DFT results

Crystal  Symmetry  System  Method  Remark  Result
Al4As3Sb  Amm2  neutral Sb vacancy, 48-atom cell, from the pure elements  DFT-r2SCAN  -  formation enthalpy 3.31 eV
Ga2Ti2Y  No. 139  (100) surface, d_slab = 8.0 Å  DFT-HSE06  doubtful: it includes the strain energy of another functional's geometry  surface energy σ 1.67 J/m²